Calculated properties

We ran r2SCAN on BaLi2SiTe4(110) [I-42m] and found that its surface energy σ is 0.34 J/m2.